MACE-MPA-0+D3(BJ) (machine-learned potential) run on scandium gallium aluminum oxide (ScGaAl₂O₆) (space group R3, no. 146) finished: lowest Γ-point phonon frequency excluding acoustic modes (imaginary reported as negative) = 190.6 1/cm
r2SCAN run on RbO₃Br (space group R3m, no. 160), using the CsO₃Br cell parameters finished: lowest Γ-point phonon frequency excluding acoustic modes (imaginary reported as negative) = 56.95 1/cm
MACE-MPA-0 (machine-learned potential) run on intermetallic Li₃Ga (space group Fm3̄m, no. 225), using the Li₃Ag cell parameters finished: lowest Γ-point phonon frequency excluding acoustic modes (imaginary reported as negative) = 178.8 1/cm
Stillinger-Weber (force field) run on ordered HgSe₀.₅Te₀.₅ (space group P3m1, no. 156), [112̄0] axis strained uniaxially by +1% finished: lowest Γ-point phonon frequency excluding acoustic modes (imaginary reported as negative) = 41.03 1/cm